Compound; Symmetry; System; Functional; Remark; Substitution energy E_sub [eV]
In2PSb; Pm; Al substituting for In (site 4 of 6), 1 in 12; r2SCAN; -; -0.37
SrZn₁₁; I4₁/amd; Hg replacing Zn (site 1 of 3), 1 out of 22; r2SCAN+SOC; doubtful: it includes the strain energy of another functional's geometry; 0.06
ScZrRuIr; F4̄3m; Hf replacing Sc, 1 out of 8; r2SCAN+SOC; -; 0.20
Ti₃Ta₂NbRu₆; Fmm2; Hf replacing Ti (site 3 of 3), 1 out of 6; r2SCAN; -; 0.16
Na₂CdSTe; P3m1; Zn replacing Cd, 1 out of 9; HSE06; -; -0.03
ScInS₂; R3̄m; Zn replacing In, 1 out of 7; r2SCAN; doubtful: the cell's symmetry or starting geometry may have kept it from a lower structure; 1.38
La2Sn2O7; Fd-3m; Ti substituting for La, 1 in 8; MACE-MPA-0 (machine-learned potential); -; 2.27
CaCu₂GeS₄; I4̄2m; P replacing S, 1 out of 16; LDA; doubtful: it includes the strain energy of another functional's geometry; 1.74
InGa5P3As3; P3m1; Er substituting for In, 1 in 4; r2SCAN; -; -1.51
ordered HfGe₁.₅Si₀.₅N₄; Cm; Sb replacing Ge (3-fold site), 1 out of 6; r2SCAN+D3(BJ); -; 2.02
ordered In₀.₇₅Al₀.₂₅P₀.₂₅As₀.₇₅; Pm; Sn replacing Al, 1 out of 4; HSE06; doubtful: it includes the strain energy of another functional's geometry; 1.76
wurtzite indium nitride; -; Nb replacing In, 1 out of 18; r2SCAN; -; -1.36